DFT results

r2SCAN on r2SCAN+rVV10 geometries predicts that a freestanding (-111)-oriented monoclinic Hf0.5Zr0.5O2 (P21/c) thin film with a thickness of 6 cation layers (alternating Hf and Zr planes, bare slab, 1 Ba replacing Hf plus 1 O vacancy per 44 Å² in-plane cell, dopants one cation layer below the surface) (remark: the same calculation in r2SCAN+rVV10 missed its lab check) has a Ba segregation energy relative to the film center, negative if favourable of -0.258 eV per Ba.